SiMe4 adsorbed on bare bixbyite Y2O3(111), undissociated, 0.52 molecules/nm²
functional: rev-vdW-DF2//r2SCAN+rVV10
remark: not checked against measurements
adsorption energy, defined as E(adsorbate/surface) − E(surface) − E(free adsorbate): -0.64 eV